First-principles data

dissociation of adsorbed WOF4 into WF4* and O* on Si-terminated t-WSi2(112) (tetragonal)
functional: harmonic transition-state theory on r2SCAN+rVV10//rev-vdW-DF2
remark: the same calculation in rev-vdW-DF2 missed its lab check on barriers; the surface itself rearranges; a lower path, on which other bonds change too, may exist; only an estimate, as no saddle converged
common logarithm of the rate constant of the back reaction in s⁻¹ per site, at 300 °C and unit coverages: -6.5

2×1-reconstructed (100) face of germanium with each row consisting of identically oriented OH–Ge–Ge–H dimers, band of the skeletal bend at Ge bonded to three Ge and O (mixed with the Hf-O stretch of OH bonded to Ge and Hf; antisymmetric Hf-Cl stretch of Cl bonded to Hf; one mode per cell) at the reacting site after the step O-H* + HfCl4 → O-HfCl3* + HCl, A_cell = 1.3 nm²
functional: DFT-PBEsol
remark: the product may have lower forms
harmonic wavenumber: 365 1/cm

IrAl (space group Pm-3m), freestanding nanowire (growth direction [111], diameter 0.44 nm), 6 atoms/cell, cell formula Al3Ir3
functional: PBEsol on rescaled r2SCAN geometries
remark: not checked against measurements
energy per atom relative to the bulk crystal at 0 K: 2.103 eV atom⁻¹
energy relative to bulk, normalised to the nominal surface area (T = 0 K): 2.80 J/m^2

substitutional Ta at a top-layer Si site of the Si-terminated PtSi(011) surface, axis convention b < a < c, Ta relaxes away from the substitutional site
functional: RPBE on rescaled rev-vdW-DF2 geometries
remark: the same calculation in rev-vdW-DF2 missed its lab check on pure metals; a host atom moved far off its site
substitution energy of Ta for Si relative to bulk Ta and bulk Si: 2.28 eV
energy change on moving the impurity to this site from an equivalent site 5.1 Å below the surface: 0.49 eV

outward diffusion of O at the Ru(0001) surface, the most weakly bound atom of an adsorbed layer of 5.2 O atoms/nm² (3 per cell), with the others left on the surface, from its most stable site up to 2.15 Å deep to that on the surface
functional: BEEF-vdW + harmonic transition-state theory on rescaled rev-vdW-DF2 geometries and vibrations
remark: not checked against measurements
log₁₀(k/s⁻¹) at 200 °C: 6.2
log₁₀(k/s⁻¹) at 300 °C: 7.5
log₁₀(k/s⁻¹) at 400 °C: 8.3

gas-phase dissociative electron attachment e⁻ + CF3CH=CHCF3 → CF3CHCH + CF3⁻, parent molecule: (E)-1,1,1,4,4,4-hexafluoro-2-butene
functional: B2GP-PLYP-D3(BJ)//ωB97X-D3(BJ)
remark: not checked against measurements
thermochemical reaction threshold ΔE(0 K): 2.93 eV

rutile iridium dioxide
functional: DFT (r2SCAN)
remark: not checked against measurements
total Fermi surface area, summed over both spins: 25.6 Å⁻²
average Fermi velocity: 3.74 ×10⁵ m/s
density of states at the Fermi level: 0.469 states/(eV atom)

the reaction Ta((CH3)3CN)(N(CH3)2)3(NH2)* → Ta((CH3)3CN)(N(CH3)2)2(NH2)* + N(CH3)2* on N-terminated ε-TaN(10-11)
functional: rev-vdW-DF2
remark: this method puts whole depositions too far uphill
reaction energy with each species adsorbed separately: -1.58 eV

clean Ge(001) 2×1, reaction GeH4(g) → GeH3* + H* (dissociative adsorption; GeH3 goes to the Ge atom and H to the Si atom) at the two atoms of one dimer (bare Ge and bare Si), lateral cell area of 2.56 nm²
functional: RPBE//r2SCAN+rVV10
remark: r2SCAN+rVV10 missed its lab check on barriers
energy barrier measured from the adsorbed state: 0.34 eV
ΔETS with reactants at infinite separation as reference: 0.51 eV
activation energy of the reverse reaction: 1.81 eV
overall reaction barrier, maximum energy rise from any state to a subsequent state: 0.51 eV

polar orthorhombic (Pca21) HfO2 with Ce on 12.5% of the cation sites, with the dopants filling adjacent cation planes in turn, normal to the polar phase's b axis, stress-free, Hf28Ce4O64 cell
functional: r2SCAN+rVV10
average effective coordination number of Ce: 6.8
mean bond length at Ce sites: 2.272 Å
average effective coordination number of Hf: 6.8
mean bond length at Hf sites: 2.136 Å
average effective coordination number of O: 3.4
mean bond length at O sites: 2.147 Å

loss of H⁺ from [WO2(C6H4O2)(OH)(H2O)]⁻ to give [WO3(C6H4O2)(H2O)]²⁻ in aqueous solution, ligand, in any protonation state: catecholate
functional: r2SCAN-D4/SMD//B3LYP-D4 with no outer waters and a literature proton hydration energy
remark: the same calculation in ωB97M-V/SMD missed its lab check; the method's mean absolute error on like measurements is 4.0 log units
acid dissociation exponent at 25 °C: 11.1

Cu + Rh system (two neutral atoms in free space), energies in the center-of-mass system, collision at zero impact parameter, lowest state found
functional: scalar-relativistic CCSD(T)
remark: not checked against measurements
apsis of the collision at 1 eV: 1.799 Å
apsis of the collision at 3 eV: 1.695 Å
apsis of the collision at 10 eV: 1.508 Å
apsis of the collision at 30 eV: 1.296 Å
apsis of the collision at 100 eV: 1.048 Å
apsis of the collision at 300 eV: 0.822 Å

nitrided GeO2 on Ge(001), Ge atom (bonded to 1 N at 1.85 Å and 3 Ge at 2.41 to 2.48 Å; 1.2 Å into the Ge from the interface) in a stack
functional: HSE06 ΔSCF
remark: atoms' shifts narrowly missed their lab check; one small model of the interface
Ge 2p core-level shift with respect to the mean binding energy in the germanium interior: 0.09 eV

gaseous InMe(NH2)2, name: diamido(methyl)indium
functional: B2GP-PLYP-D3(BJ)//ωB97X-D3(BJ)
remark: not checked against measurements; a structure keeps a stray imaginary mode
adiabatic ionisation potential (AIP): 8.13 eV

ligand-transfer intermediate in the gas-phase reaction WF6 + AlH3 → WHF5 + AlH2F, singlet, both breaking and forming bonds present
functional: ωB97X-D3(BJ)
separation of the aluminum and fluorine atoms between which the reaction forms a bond: 1.77 Å
MBO(Al–F) for the bond formed during the reaction: 0.66

gaseous PtCl2, name: platinum dichloride
functional: ωB97M-V//ωB97X-D3(BJ)
remark: the singlet is spin-contaminated, so the true gap is probably about twice this
relative electronic energy of the singlet (triplet = 0): 0.28 eV